Simulation summary

formula  symmetry  system  method  remark  result
CdZn2Ga  P4/mmm  lattice parameters set to AuZn2Ga values  PBEsol  doubtful  average electron speed at the Fermi level 12.86 10⁵ m/s
platinum digermanide  Fm-3m  lattice parameters set to PtSn2 values  rev-vdW-DF2  doubtful  average electron speed at the Fermi level 6.720 10⁵ m/s
Pd3In  Pm-3m  biaxially strained by +1.5% in the (111) plane, cell otherwise fixed  HSE06  -  average electron speed at the Fermi level 5.250 10⁵ m/s; strain energy per atom 7.348 meV per atom; half-trace of the in-plane stress tensor (compression negative) 4.655 GPa
RhSn  P63/mmc  -  WC  doubtful  average electron speed at the Fermi level 7.776 10⁵ m/s
IrCu3  Pmm2  -  PBEsol  doubtful  average electron speed at the Fermi level 3.677 10⁵ m/s
ZrHfN2  P-6m2  -  LDA  doubtful  average electron speed at the Fermi level 4.892 10⁵ m/s
ZrIr2Li  P4/mmm  -  vdW-DF2  doubtful  average electron speed at the Fermi level 4.108 10⁵ m/s
MgY2Rh  P4/mmm  -  LAK  doubtful  average electron speed at the Fermi level 3.972 10⁵ m/s